Calculations on the MoSi$_3$C$_4$ (11-20) surface (space group P3m1, No. 156) (7.7 Å slab) with PET-MAD-S 1.6 (machine-learned potential) yield a surface energy of 2.49 J/m².
Calculations on TiNbN2 (space group I41/amd) with DFT (PBEsol) yield a volume of 9.9 Å³ per atom.
With DFT (PBE), we obtain for Al$_3$Zn (space group Pm-3m, No. 221) a lattice constant a of 4.024 Å.
Calculations on the Pd$_5$Ni (10-10) surface (space group P-3m1, No. 164) (9.6 Å slab) with r2SCAN meta-GGA yield a net magnetic moment of 0.48 μB per atom.
With DFT (PBE), we obtain for the LaPt$_2$Si$_2$ (100) surface (space group P4/nmm, No. 129) (6.5 Å slab) a work function of 3.95 eV.
Calculations on Ba replacing Cs ($\mathrm{Ba_{Cs}}$) in CsRb$_3$ (space group Fm-3m, No. 225) (1 in every 8 substituted) with r2SCAN meta-GGA yield a density of states within about 0.4 eV of the Fermi level of 0.954 states/eV per atom.
Calculations on the ScInN$_2$ (110) surface (space group P4/mmm, No. 123) (9.1 Å slab) with HSE06 hybrid DFT yield an electron affinity of 3.27 eV.
With DFT (PBEsol), we obtain for the Pb$_2$SSe (11-20) surface (space group P3m1, No. 156) (5.0 Å slab) an electron affinity of 2.80 eV.
With r2SCAN meta-GGA, we obtain for the zinc blende SiGe (110) surface (H-capped slab of thickness 3.9 Å) an ionization potential of 5.14 eV.
With DFT (PBE), we obtain for NaAgClBr (space group R3m, No. 160) a lattice constant a of 4.143 Å and a lattice constant c of 19.69 Å.
Calculations on a sheet of In$_2$SeS (space group R3m, No. 160) (1L) with rVV10 (remark: doubtful) yield an ionization potential of 6.41 eV.
Calculations on Bi replacing Te ($\mathrm{Bi_{Te}}$) in Ga$_4$TeSe$_2$S (space group P3m1, No. 156) (1 in every 4 substituted) with PBE+D3(BJ) yield a substitution energy of 1.07 eV.
With DFT-LDA, we obtain for the MnNiAlSi (110) surface (space group F-43m, No. 216) (4.0 Å slab) (remark: doubtful) a density of states within about 0.2 eV of the Fermi level of 0.482 states/eV per atom and a spin polarisation near the Fermi level of -22.50 %.
Calculations on Li replacing Co ($\mathrm{Li_{Co}}$) in CoNiGe$_2$ (space group Pmc2$_1$, No. 26) (12.5% Li substitution) with DFT-LDA yield a lattice constant a of 3.255 Å, a lattice constant b of 5.831 Å, a lattice constant c of 5.317 Å, a mean distance from the doped site to its 10 nearest neighbours of 2.552 Å and a change in volume per atom of 0.518 %.
Calculations on Bi replacing Sn ($\mathrm{Bi_{Sn}}$) (next to 2 S and 4 Se) in a sheet of Sn$_2$GeSSe$_5$ (1 in every 6 substituted) with PBE+D3 (remark: doubtful) yield a work function of 5.97 eV.
Calculations on Te replacing Sb ($\mathrm{Te_{Sb}}$) in cubic gallium antimonide (1 in every 16 substituted) with MACE-MPA-0 (machine-learned potential) yield a substitution energy of -0.22 eV.